Simulation summary

We ran ωB97X-D3(BJ) on IrCl(CO)3 + H2O2 → Ir(OOH)(CO)3 + HCl (gas-phase protonolysis) and found that its Ir-O bond length in the first product (bond formed by the reaction) is 1.98 angstrom, its first-product Mayer bond order for the newly created Ir–O bond is 0.72, its Hirshfeld partial charge on the Ir atom of the first product is 0.03 e, its H-Cl distance (new bond, second product) is 1.28 angstrom and its Mayer bond order of the new H-Cl bond in the second product is 0.99.
We ran ωB97X-D3(BJ) on the product complex of the gas-phase protolysis Ir(acac)(CO)2 + CH3SH → Ir(CH3S)(CO)2 + Hacac (singlet; Hacac: acetylacetone (enol), acac: acetylacetonate) and found that its Ir–O separation for the bond that undergoes scission in the reaction is 2.13 angstrom, its MBO of the Ir–O bond that breaks in the reaction is 0.27, its H–S separation for the bond that undergoes scission in the reaction is 3.86 angstrom, its MBO of the H–S bond that breaks in the reaction is 0.00, its Ir–S distance (bond formed in the reaction) is 2.32 angstrom and its Mayer bond index of the Ir-S bond that the reaction creates is 0.88.
When the gas-phase protolysis Ir(acac)3 + CH3OH → Ir(CH3O)(acac)2 + Hacac (Hacac: acetylacetone (enol), acac: acetylacetonate) is calculated with ωB97X-D3(BJ), the length of the first reactant's iridium–oxygen bond undergoing reaction is 2.01 angstrom, the MBO of the reacting Ir–O bond in reactant 1 is 1.12, the net charge on the Ir atom in reactant 1 by Hirshfeld partitioning is 0.36 e, the second reactant's reacting H–O bond length is 0.96 angstrom and the MBO of the reacting H–O bond in reactant 2 is 0.98.